Calculated properties

When a nanosheet of Sb$_{2}$SeTe$_{2}$ is calculated with r2SCAN meta-GGA (remark: doubtful), the VBM depth below vacuum is 5.57 eV.
We ran DFT (PBEsol) on the (010) surface of Ge2SeTe (space group Cm) (6.1 Å film) and found that its VBM depth below vacuum is 4.80 eV.
When a nanosheet of AuAlSe$_{2}$ (gold aluminum selenide) (space group Pmn2$_{1}$) (layer number N = 1) is calculated with PBE+D3 (remark: doubtful), the VBM depth below vacuum is 5.18 eV.
When the (100) surface of InAlP2 (space group Pmn21) (8.0 Å film) is calculated with DFT (PBE), the VBM depth below vacuum is 5.64 eV.
When the (100) surface of InAlO3 (space group C2/m) (18.9 Å film) is calculated with PBE0@PBE, the VBM depth below vacuum is 8.20 eV.
We ran HSE06 hybrid DFT on the (100) surface of Ca$_{4}$P$_{2}$O (space group I4/mmm) (11.1 Å thick) and found that its VBM depth below vacuum is 3.18 eV.
When the (11-20) surface of ordered Ga$_{0.5}$Al$_{0.5}$As (space group P3m1) (6.1 Å thick) is calculated with DFT (PBEsol), the VBM depth below vacuum is 5.36 eV.
When the (110) surface of chalcopyrite AgGaTe$_{2}$ (6.7 Å thick) is calculated with DFT-LDA, the VBM depth below vacuum is 5.47 eV.